First-principles data

compound; space group; case; theory; cell volume per atom [A^3/atom]
Co2In; P6_3/mmc; at a pressure of 16 GPa; PET-OMat-S (machine-learned potential); 13
Au3CuSn4; P2/m; -1% uniaxial strain along [001]; GGA-PBEsol; 21
Ca2Ni6P5; I4/mmm; at a pressure of 2 GPa; r2SCAN meta-GGA; 13
ZrMoN2; P-6m2; -; GGA-PBEsol; 11